Calculated properties

| Formula | Symmetry | Case | Functional | Remark | Result |
|---|---|---|---|---|---|
| Cu2CdSnSe3Te | Cm | - | PET-OMAD-S+D3(BJ) (machine-learned potential) | without LO-TO splitting | highest zone-center phonon frequency 228 cm⁻¹ |
| Sc₂Ge (scandium germanide) | No. 164 | - | optPBE-vdW | - | lowest optical phonon at the zone centre (negative if imaginary) 170.8 cm⁻¹ |
| BaCrNiAs₂ (barium chromium nickel arsenide) | No. 119 | at 16 GPa | PBEsol | - | density of states within about 0.2 eV of the Fermi level 0.571 states/eV per atom; spin polarisation near the Fermi level 10.78 %; largest spin moment on one atom 1.621 μB |
| K₄IClBr₂ | No. 82 | - | GW (G0W0@r2SCAN) | - | calculated band gap 6.80 eV |
| LuAl₃O₆ (lutetium aluminum oxide) | No. 146 | - | r2SCAN+D3(BJ)-ATM | - | formation energy -3.40 eV per atom |
| TiPtSi (titanium platinum silicide) | No. 186 | - | PBEsol+DMFT | - | largest lasting moment of a d shell in the paramagnet 0.106 μB; largest instantaneous moment of a d shell 1.605 μB; mass enhancement of the quasiparticles 1.170 |
| RbCsMgBr4 | I4mm | - | r2SCAN | - | density 3.724 g/cm³; mean distance to the nearest neighbour 2.930 Å; lattice constant a 5.366 Å; lattice constant c 17.41 Å; mean distance from Br to its nearest neighbour 2.680 Å |
| Cu₂SiS₂Te | No. 44 | - | r2SCAN | - | calculated band gap 0.85 eV |